Simulation summary

## Cu2AgTa (space group Fm-3m, #225)
r²SCAN results
density: 12.13 g/cm^3
mean NN distance: 2.644 angstrom
a: 6.107 angstrom
mean bond length between the Ag site and its 12 nearest neighbours: 2.781 angstrom

## Ni2AgMo (space group I4/mmm, #139)
r²SCAN results
density: 10.11 g/cm^3
mean NN distance: 2.578 angstrom
a: 4.209 angstrom
lattice parameter c: 5.956 angstrom
mean bond length between the Ag site and its 12 nearest neighbours: 2.711 angstrom

## Ce3NaRb2S6 (space group C2/m, #12)
PBEsol results
density: 4.096 g/cm^3
mean NN distance: 2.910 angstrom
a: 7.189 angstrom
unit-cell edge length b: 12.45 angstrom
lattice parameter c: 7.692 angstrom
angle between the a and c axes of the conventional cell: 108.2 degrees

## GaVO4 (space group Cmcm)
r²SCAN results
density: 4.435 g/cm^3
mean NN distance: 1.752 angstrom
a: 5.586 angstrom
unit-cell edge length b: 8.202 angstrom
lattice parameter c: 6.036 angstrom
avg. distance from Ga to its 6 NNs: 1.989 angstrom

## Ga4InN5 (space group Immm)
HSE06 results
density: 7.702 g/cm^3
mean NN distance: 2.093 angstrom
a: 3.029 angstrom
unit-cell edge length b: 4.332 angstrom
lattice parameter c: 15.24 angstrom
avg. distance from Ga to its 6 NNs: 2.137 angstrom

## ZnPdCa (space group Imma, #74)
r²SCAN results
density: 6.224 g/cm^3
mean NN distance: 2.825 angstrom
a: 5.261 angstrom
unit-cell edge length b: 5.666 angstrom
lattice parameter c: 7.585 angstrom
mean bond length between the Zn site and its 6 nearest neighbours: 2.682 angstrom

## CuAuBaGe2 (space group I-4m2, #119)
r²SCAN results
density: 8.387 g/cm^3
mean NN distance: 2.774 angstrom
a: 4.508 angstrom
lattice parameter c: 10.58 angstrom
mean bond length between the Cu site and its 4 nearest neighbours: 2.602 angstrom

## In3Cr2NbHf6 (space group Cmmm, #65)
r²SCAN results
density: 11.37 g/cm^3
mean NN distance: 2.858 angstrom
a: 4.811 angstrom
unit-cell edge length b: 14.43 angstrom
lattice parameter c: 6.785 angstrom
avg. distance from Cr to its 8 NNs: 2.819 angstrom

## MoTa2W3 (space group P4/mmm)
r²SCAN results
density: 17.01 g/cm^3
mean NN distance: 2.761 angstrom
a: 3.199 angstrom
lattice parameter c: 9.633 angstrom
mean bond length between the Mo site and its 8 nearest neighbours: 2.744 angstrom

## ordered CdS0.25Se0.75 (space group I-42m, #121)
r²SCAN results
density: 5.339 g/cm^3
mean NN distance: 2.592 angstrom
a: 6.070 angstrom
lattice parameter c: 12.13 angstrom
mean bond length between the Cd site and its 4 nearest neighbours: 2.628 angstrom

## In2Sc2LaN5 (space group Imm2, #44)
r²SCAN results
density: 6.582 g/cm^3
mean NN distance: 2.266 angstrom
a: 3.339 angstrom
unit-cell edge length b: 4.729 angstrom
lattice parameter c: 16.88 angstrom
mean bond length between the La site and its 6 nearest neighbours: 2.503 angstrom

## Ti3W2Ta4 (space group P-3m1, #164)
r²SCAN results
density: 13.33 g/cm^3
mean NN distance: 2.755 angstrom
a: 4.593 angstrom
lattice parameter c: 8.421 angstrom
mean distance between the Ti site and its first-shell neighbors: 2.960 angstrom

## NbVO5 (space group Pmn21)
r2SCAN+D3(BJ) results
density: 4.081 g/cm^3
mean NN distance: 1.759 angstrom
a: 3.691 angstrom
unit-cell edge length b: 4.012 angstrom
lattice parameter c: 12.30 angstrom
avg. distance from V to its 5 NNs: 1.844 angstrom

## Sc6Se5S (space group P-62m, #189)
r²SCAN results
density: 4.772 g/cm^3
mean NN distance: 2.678 angstrom
a: 6.536 angstrom
lattice parameter c: 6.552 angstrom
avg. distance from S to its 6 NNs: 2.639 angstrom
avg. distance from Se to its 6 NNs: 2.745 angstrom

## Ag2AuTlTiS4 (space group P-42m)
r²SCAN results
density: 5.716 g/cm^3
mean NN distance: 2.464 angstrom
a: 6.206 angstrom
lattice parameter c: 5.982 angstrom
avg. distance from Ag to its 4 NNs: 2.575 angstrom
avg. distance from Au to its 4 NNs: 2.526 angstrom

## RbKAgTiOF5 (space group Imm2)
HSE06 results
density: 3.916 g/cm^3
mean NN distance: 2.136 angstrom
a: 6.311 angstrom
unit-cell edge length b: 6.348 angstrom
lattice parameter c: 8.284 angstrom
mean bond length between the Ag site and its 6 nearest neighbours: 2.458 angstrom

## Ru4NbTi3 (space group P4/mmm, #123)
r²SCAN results
density: 9.023 g/cm^3
mean NN distance: 2.666 angstrom
a: 3.083 angstrom
lattice parameter c: 12.40 angstrom
mean bond length between the Nb site and its 8 nearest neighbours: 2.725 angstrom

## OsTeSe (space group Pmn21)
r²SCAN results
density: 10.51 g/cm^3
mean NN distance: 2.545 angstrom
a: 3.952 angstrom
unit-cell edge length b: 5.098 angstrom
lattice parameter c: 6.224 angstrom
mean bond length between the Os site and its 6 nearest neighbours: 2.569 angstrom

## GaIn3TeSeS2 (space group Pm, #6)
r²SCAN results
density: 5.272 g/cm^3
mean NN distance: 2.554 angstrom
a: 4.970 angstrom
unit-cell edge length b: 4.046 angstrom
lattice parameter c: 10.73 angstrom
angle between the a and c axes of the conventional cell: 90.20 degrees

## AuPdPt2Sr8 (space group P-1, #2)
PBEsol results
density: 5.040 g/cm^3
mean NN distance: 2.969 angstrom
a: 8.231 angstrom
unit-cell edge length b: 8.235 angstrom
lattice parameter c: 8.705 angstrom
avg. distance from Pd to its 6 NNs: 2.999 angstrom

## Y4Si3GeO14 (space group Pm, #6)
r²SCAN results
density: 4.252 g/cm^3
mean NN distance: 1.747 angstrom
a: 5.075 angstrom
unit-cell edge length b: 8.105 angstrom
lattice parameter c: 7.397 angstrom
angle between the a and c axes of the conventional cell: 109.1 degrees

## ZrPbO3 (space group P21/m, #11)
r²SCAN results
density: 8.226 g/cm^3
mean NN distance: 2.124 angstrom
a: 5.631 angstrom
unit-cell edge length b: 3.485 angstrom
lattice parameter c: 7.171 angstrom
angle between the a and c axes of the conventional cell: 96.40 degrees
observed: ZrPbO3 (Pbam): density 8.3 g/cm³

## ZrSb2O6F2 (space group P-3m1, #164)
r2SCAN+D3(BJ) results
density: 4.773 g/cm^3
mean NN distance: 1.870 angstrom
a: 6.086 angstrom
mean bond length between the Sb site and its 4 nearest neighbours: 1.853 angstrom

## In2ZnSiTe4 (space group I-42m)
r²SCAN results
density: 5.672 g/cm^3
mean NN distance: 2.761 angstrom
a: 8.526 angstrom
lattice parameter c: 6.713 angstrom
avg. distance from In to its 10 NNs: 3.550 angstrom